Calculated properties

According to DFT (r2SCAN), Bi3Mg3Ga2 [Fmmm, #69] (remark: doubtful: the cell and its end members may not have kept one structure) has a ΔH_mix relative to GaBi3 (Pm-3m) and GaMg3 (Pm-3m) of -58.88 meV/atom.